[LDA] C4BiSbO6 (space group Cm) (remark: doubtful: it includes the strain energy of another functional's geometry): C2BiO3–C2SbO3 mixing energy (C2/m endmembers as reference) = 1.949 meV per atom